Computed values

Task: estimate the PBE+D3 result for orthorhombic Al3GaSb2As2 (space group Fmm2).
Answer: computed widest band gap in the vicinity of the Fermi level 0.482 eV and computed HOMO-LUMO gap 0.482 eV

Task: estimate the PBE result for trigonal SnSi4C5 (space group P3m1).
Answer: shear modulus (VRH average) 150.1 GPa, VRH Young's modulus 355.6 GPa, elastic stiffness constant C11 411.1 GPa and elastic stiffness constant C12 88.68 GPa